Calculated properties

titanium tin oxide TiSn3O8 [Immm]; r2SCAN; V/N 11.7 Å³ per atom
Pd2Ge [I4/mmm]; r2SCAN; modulus of elasticity in shear 39 GPa; E-modulus 109 GPa
Hf6RePb2 [P-62m]; r2SCAN+rVV10; energy width of the hyperbolic regime 0.00 eV; CIELAB chroma 2; L* value 75; a* (+ red, − green) 2; yellowness (b*) 0.0; minimum principal-axis plasma energy ħω_p,min 2.20 eV
calcium manganese oxide Ca4MnO5 [C2/m]; r2SCAN+U; density ρ 3.72 g/cm3; energy relative to the most stable decomposition products 17 meV atom⁻¹
scandium cadmium nitride Sc3CdN [Pm-3m], (110) slab; r2SCAN; work function φ 2.69 eV
strontium zinc oxide Sr2ZnO3 [C2/c]; r2SCAN; lattice thermal conductivity along the most conductive direction at 300 K (BTE, r2SCAN) 2.20 W m⁻¹ K⁻¹
Tb4GeSi3 [Pmm2]; Meep, on r2SCAN; 365 nm extinction ratio as a wire-grid polarizer 33.1 dB; wire-grid polarizer transmittance at 365 nm 64 %
Pr-Sn compound PrSn2 [Cmmm], (010) slab; r2SCAN; surface energy per unit area 0.52 J/m²